First-principles data

r2SCAN on HSE06 geometries gives the Ti_Zr–La_Zr pair in monoclinic ZrO2 [P21/c, #14] (charge 0, spin 1/2, about C1 symmetry, nucleus: Zr with 7 O at 2.02 to 2.36 Å, 2.18 Å from the atom with the most spin) (remark: a lower, rearranged state exists; the isotropic part lacks core polarization; in a test radical the isotropic part was over 25% off the all-electron value) a Zr-91 spin-dipolar hyperfine constant A_dip (A∥ = A_iso + 2A_dip) of -0.57 MHz.